DFT results

| Crystal | Space group | System | Method | Remark | Result |
|---|---|---|---|---|---|
| orthorhombic Sn4As3S | Cmmm, No. 65 | Pb substituting for Sn (Pb_{Sn}) (next to 5 As and 1 S), sublattice concentration 1/16 | r2SCAN | - | electronic DOS in a window of about ±0.4 eV centered on the Fermi energy 0.386 states/eV per atom |
| orthorhombic ZrCuGe | Pnma, No. 62 | Ti substituting for Zr (Ti_{Zr}), sublattice concentration 1/8 | LDA | - | electronic DOS in a window of about ±0.4 eV centered on the Fermi energy 0.472 states/eV per atom |
| monoclinic RbO2F2 | C2/m, No. 12 | (010) face, t_film = 8.8 Å | HSE06 | - | electron affinity χ 5.3 eV |
| cubic SnPtGe | F-43m, No. 216 | - | HSE06 | - | electronic DOS in a window of about ±0.4 eV centered on the Fermi energy 0.327 states/eV per atom |
| hexagonal Sc3GeN2 | P63/mmc, No. 194 | neutral N self-interstitial (N_{i}), cell size N_atoms = 36 | LDA | - | electronic DOS in a window of about ±0.4 eV centered on the Fermi energy 0.215 states/eV per atom |
| tetragonal Hf9In2Al | P4/mmm, No. 123 | - | AM05 | - | electronic DOS in a window of about ±0.4 eV centered on the Fermi energy 0.844 states/eV per atom |
| orthorhombic RbInPo | Cmcm, No. 63 | - | MS0 | doubtful: it includes the strain energy of another functional's geometry | E_form -0.6 eV/atom |
| Rh2Au3Zn4 | P-3m1 | (10-10) surface, 7.4 Å film | PBEsol | - | E_vac − EF 4.7 eV |
| monoclinic Co16Ni2P9 | Cm, No. 8 | near configuration | PBEsol+DMFT | - | largest paramagnetic-state d-shell local moment at long times 0.574 μB; max. d-shell μ_inst 1.497 μB |
| TiMo3Se7Te | P1 | S substituting for Se (site 3 of 7), 1 in 14 | rVV10 | - | ΔE_sub -0.5 eV |
| LaHfNO2 | I212121 | S substituting for N, 1 in 6 | r2SCAN | doubtful | ΔE_sub 1.7 eV |
| cubic Laves phase UIr2 | - | Y substituting for U (Y_{U}), sublattice concentration 1/8 | HSE06 | doubtful: it includes the strain energy of another functional's geometry | ΔE_sub -0.4 eV |
| HfTi2N3 | P4/nmm | neutral N vacancy (next to 1 Hf and 5 Ti), 48-atom cell | HSE12 | - | electronic DOS in a window of about ±0.4 eV centered on the Fermi energy 0.300 states/eV per atom |
| monoclinic Be3SeS2 | C2/m, No. 12 | - | HSE06+D3 | - | calculated energy gap 4.3 eV |
| rhombohedral RbHS (rubidium bisulfide) | R3m, No. 160 | (11-20) face, t_film = 15.5 Å | HSE06 | - | specific surface energy 0.2 J/m² |
| Ba3ScO | Pm-3m | - | HSE12s | - | calculated energy gap 0.0 eV |
| orthorhombic magnesium silicon nitride | - | Be substituting for Mg (Be_{Mg}), sublattice concentration 1/8 | PBEsol | doubtful: the cell isn't fully relaxed | ΔE_sub 0.5 eV |
| cubic Ra2MgMoO6 | Fm-3m, No. 225 | neutral Ra monovacancy (V_{Ra}), 30-atom supercell, referenced to the pure elements | r2SCAN | - | E_form 9.4 eV |
| triclinic ZrS2Br2 | P-1, No. 2 | 2D sheet, 4L | rev-vdW-DF2 | - | CBM effective mass 2.77 m0 |
| orthorhombic CaCuIn2 | Cmcm, No. 63 | (010) face, t_film = 5.3 Å | LDA | - | calculated energy gap 0.0 eV |
| monoclinic In3GaTe2Se2 | Pm, No. 6 | neutral Cu interstitial (Cu_{i}), 32-atom supercell, referenced to the pure elements | r2SCAN+D3(BJ)-ATM | doubtful | E_form 1.5 eV |
| orthorhombic ScTi3 | Pmmn, No. 59 | neutral Ti monovacancy (V_{Ti}) (site 1 of 2), cell size N_atoms = 32 | r2SCAN | - | electronic DOS in a window of about ±0.4 eV centered on the Fermi energy 1.238 states/eV per atom |
| tetragonal VWGe4 | P4/mmm, No. 123 | - | r2SCAN+rVV10 | - | electronic DOS in a window of about ±0.2 eV centered on the Fermi energy 0.354 states/eV per atom |
| IrO2 | P42/mnm | Zn substituting for Ir, 1 in 8 | OFR2 | - | electronic DOS in a window of about ±0.4 eV centered on the Fermi energy 0.487 states/eV per atom |